Computed values

Crystal; Space group; Case; Functional; Remark; Result; experiment
Ti2TaMoC3; P-1; -; MS-PBEl; -; density of states within about 0.4 eV of the Fermi level 0.415 states/eV per atom; -
Tl2S2Te; Cmc21; (110) surface, 17.8 Å film; r2SCAN+rVV10; -; ionization potential 4.57 eV; -
orthorhombic ordered In0.5Ga0.5As0.75Sb0.25; Pmm2; neutral vacant gallium site (VGa) (next to 4 As), 32-site supercell; r²SCAN; -; "calculated widest gap near the Fermi level 0.328 eV; calculated gap between filled and empty levels 0.000 eV"; -
cubic Au (311) surface; Im-3m; thickness t = 6.4 Å; r2SCAN+SOC; doubtful: it includes the strain energy of another functional's geometry; surface energy 0.97 J/m²; Au (Fm-3m): mean surface energy 1.4 J/m² (solid-vapor)
rhombohedral In2CoNiSb2; R3m; -; r²SCAN; -; formation energy -0.10 eV per atom; -
Y3AuZn2Ga3; P-62m; -; LDA; doubtful: it includes the strain energy of another functional's geometry; formation energy -0.65 eV per atom; -
monoclinic ordered Cd0.4Zn0.6Se0.4Te0.6; Cm; substitutional chlorine impurity at the selenium site (ClSe) (next to 3 Cd and 1 Zn), Cl doping level: 25%; TASK; -; "calculated widest gap near the Fermi level 1.930 eV; calculated gap between filled and empty levels 0.000 eV"; -
Mn4C; Pm-3m; -; r²SCAN; -; "density of states within about 0.4 eV of the Fermi level 0.737 states/eV per atom; spin polarisation near the Fermi level -29.49 %"; -
rhombohedral LaPtPdIn; R3m; -; PET-OMat-S (machine-learned potential); -; volume 22.6 Å³ per atom; -
trigonal YScCu2Ga2; P-3m1; -; r²SCAN; -; formation energy -0.59 eV per atom; -
orthorhombic Li3ClI2 (100) surface; Imm2; thickness t = 4.3 Å; PET-OMat-S (machine-learned potential); -; surface energy 0.10 J/m²; -
MgCdZnTe3; Cm; (010) surface, 4.5 Å film; mBEEF; -; ionization potential 5.98 eV; -
tetragonal PdNi2Al3 (101) surface; P4/mmm; thickness t = 5.5 Å; optB86b-vdW; -; work function 4.53 eV; -
ZrFe2OsB2; Cmmm; -; PBEsol; -; volume 11.1 Å³ per atom; -
monoclinic Ga8RhSe7; Pm; intermediate pair configuration; r²SCAN; doubtful: it includes the strain energy of another functional's geometry; interaction energy of the pair (negative for attraction) -0.403 eV; -
rhombohedral ordered Mg0.2Cd0.4Zn0.4Se (11-20) surface; R3m; thickness t = 4.1 Å; r²SCAN; -; electron affinity 3.44 eV; -
Sr2CuFeO3S; P4/nmm; -; PBEsol+SOC; doubtful: a reported test of magnetic order or of stability may not show what is said of it; net magnetic moment 0.54 μB per atom; -
triclinic In2GaBNP3; P1; -; MACE-MPA-0 (machine-learned potential); -; formation energy -0.10 eV per atom; -
tetragonal Rb2NiH4 (100) surface; I4/mmm; thickness t = 14.6 Å; LDA; -; ionization potential 3.52 eV; -
tetragonal Mn7FeAl8; I4/mmm; two solute atoms near each other; r²SCAN; doubtful: the cells may be in different spin or electronic states, so their differences needn't come from the stated change; "density of states within about 0.4 eV of the Fermi level 0.489 states/eV per atom; spin polarisation near the Fermi level -21.94 %; net spin moment of the cell 41.6 μB"; -
pyrochlore Mn2Sb2O7; -; neutral vacant oxygen site (VO) (4-fold site), 44-site supercell; HSE06; not the ground state; "net spin moment of the cell 40 μB; largest spin moment on one atom 4.437 μB"; -
hexagonal TiRh3 (10-10) surface; P6_3/mmc; thickness t = 9.4 Å; r²SCAN; -; surface energy 2.46 J/m²; -
monoclinic ScSi2; C2/c; -; HSE06; -; density of states within about 0.4 eV of the Fermi level 0.320 states/eV per atom; -
InGaAlSb3; P3m1; -; r2SCAN+D3(BJ); -; formation energy -0.20 eV per atom; -